DFT results

[DFT-HSE06] enargite-type Cu3SbS4, Te atom occupying a S lattice site (site 3 of 3), site fraction 1/16: average DOS within approximately ±0.4 eV of the Fermi level = 0.009 states/eV per atom
[DFT (LDA)] Y4BiTe3 (Cmmm), neutral Te-on-Bi antisite defect, periodic cell with 32 atoms: average DOS within approximately ±0.4 eV of the Fermi level = 0.554 states/eV per atom
[DFT-HSE06] Sc4As3Te (P63/mmc), Pb atom occupying an As lattice site (site 1 of 2), site fraction 1/18: average DOS within approximately ±0.4 eV of the Fermi level = 0.222 states/eV per atom
[HSEsol] SrMg2Rh (Cmcm), In substituting for Mg, 1 in 16: average DOS within approximately ±0.4 eV of the Fermi level = 0.420 states/eV per atom
[DFT-HSE06] orthorhombic CoSe2 (Pnnm), Mg substituting for Co, 1 in 8 (remark: doubtful: this method may have relaxed the cell to another structure than the given one): average DOS within approximately ±0.4 eV of the Fermi level = 0.481 states/eV per atom
[DFT-HSE06] Ti3Pt4Si4 (C2/m), As atom occupying a Si lattice site (next to 6 Pt and 3 Ti), site fraction 1/12: average DOS within approximately ±0.4 eV of the Fermi level = 0.278 states/eV per atom
[DFT-PBEsol] Hf4Ir3Zn (I4/mmm), neutral interstitial B, periodic cell with 32 atoms: average DOS within approximately ±0.4 eV of the Fermi level = 0.581 states/eV per atom
[DFT-r2SCAN] Ag6Zn6Sn (C2/m): average DOS within approximately ±0.4 eV of the Fermi level = 0.254 states/eV per atom
[DFT-r2SCAN] CrMnPd6 (P4/mmm), Fe substituting for Mn, 1 in 4: average DOS within approximately ±0.4 eV of the Fermi level = 1.055 states/eV per atom, spin polarization near EF = 18.87 %, total spin moment per cell = 32.45 Bohr magnetons, highest spin magnetic moment among all atomic sites = 4.303 Bohr magnetons
[DFT-PBEsol] IrAl5 (I4/mcm), neutral interstitial Ir, periodic cell with 48 atoms: average DOS within approximately ±0.4 eV of the Fermi level = 0.305 states/eV per atom
[r²SCAN+SOC] ZrPd14Au (P4/mmm), neutral interstitial C, periodic cell with 32 atoms: average DOS within approximately ±0.4 eV of the Fermi level = 0.882 states/eV per atom
[DFT-PBEsol] Hf3CP (Cmcm), B substituting for C, 1 in 6: average DOS within approximately ±0.4 eV of the Fermi level = 0.402 states/eV per atom
[WC] Cu3AsS4 (I-42m): average DOS within approximately ±0.4 eV of the Fermi level = 0.238 states/eV per atom
[r²SCAN+SOC] Sn2Ge3C (Cm), Si substituting for Ge (next to 1 Ge and 3 Sn), 1 in 18: average DOS within approximately ±0.4 eV of the Fermi level = 0.055 states/eV per atom
[DFT-r2SCAN] Ca2Ag5Zn5 (Pmmm), neutral missing Ca atom (next to 6 Ag and 12 Zn), periodic cell with 24 atoms: average DOS within approximately ±0.4 eV of the Fermi level = 0.404 states/eV per atom
[DFT-PBEsol] palladium monotelluride (R3m): average DOS within approximately ±0.4 eV of the Fermi level = 0.458 states/eV per atom
[DFT-r2SCAN] La6RhZn2 (P-62m), neutral Rh-on-Zn antisite defect, periodic cell with 27 atoms: average DOS within approximately ±0.4 eV of the Fermi level = 1.147 states/eV per atom
[DFT-r2SCAN] Sn3CuO4, As atom occupying an O lattice site (next to 1 Cu) in a sheet, 6.25% As doping: average DOS within approximately ±0.4 eV of the Fermi level = 0.228 states/eV per atom
[DFT-PBEsol] Zr2MoGe6 (C222): average DOS within approximately ±0.4 eV of the Fermi level = 0.322 states/eV per atom
[optB88-vdW] CaYPd6 (P-6m2): average DOS within approximately ±0.4 eV of the Fermi level = 0.744 states/eV per atom
[DFT-r2SCAN] WMo2Cr (P4/mmm), vanadium atom occupying a Cr lattice site, site fraction 1/8: average DOS within approximately ±0.4 eV of the Fermi level = 0.588 states/eV per atom
[DFT-r2SCAN] Sc4SbS2 (P21/m), neutral missing Sc atom (4-fold site), periodic cell with 28 atoms: average DOS within approximately ±0.4 eV of the Fermi level = 0.555 states/eV per atom
[DFT-PBEsol] CuAsSe (Pnma): average DOS within approximately ±0.4 eV of the Fermi level = 0.167 states/eV per atom
[DFT-HSE06] PtPbAsO6 (P312), neutral interstitial Li, periodic cell with 27 atoms: average DOS within approximately ±0.4 eV of the Fermi level = 0.202 states/eV per atom
[SG4] Ba4TeSeI2 (Cmmm): average DOS within approximately ±0.4 eV of the Fermi level = 0.429 states/eV per atom
[LAK] InAlPSb (P3m1), neutral P-on-Sb antisite defect, periodic cell with 36 atoms: average DOS within approximately ±0.4 eV of the Fermi level = 0.033 states/eV per atom
[DFT-HSE06] Nb2WCo9 (P4/mmm), neutral W-on-Co antisite defect (site 1 of 4), periodic cell with 48 atoms: average DOS within approximately ±0.4 eV of the Fermi level = 0.461 states/eV per atom
[TM] IrAg2CuAl4 (P3m1), neutral Ir-on-Al antisite defect (next to 3 Ir), periodic cell with 32 atoms: average DOS within approximately ±0.4 eV of the Fermi level = 0.300 states/eV per atom
[DFT-PBEsol] MgLa2Y (C2/m): average DOS within approximately ±0.4 eV of the Fermi level = 1.202 states/eV per atom
[DFT-HSE06] YRhPt2 (P4/mmm), neutral missing Pt atom, periodic cell with 32 atoms: average DOS within approximately ±0.4 eV of the Fermi level = 0.659 states/eV per atom
[DFT-PBEsol] Al2VO5 (Cmcm): average DOS within approximately ±0.4 eV of the Fermi level = 0.343 states/eV per atom, spin polarization near EF = 98.59 %, Hill shear modulus = 97.78 GPa, isotropic Young's modulus in the Voigt–Reuss–Hill (VRH) scheme = 251.5 GPa, highest spin magnetic moment among all atomic sites = 0.797 Bohr magnetons, polycrystalline Poisson's ratio ν (Hill average) = 0.286
[DFT-HSE06] AgGa2Se4 (I-4) (remark: doubtful: it relaxed to a cell whose proportions differ from the given one's by over 8%): average DOS within approximately ±0.4 eV of the Fermi level = 0.504 states/eV per atom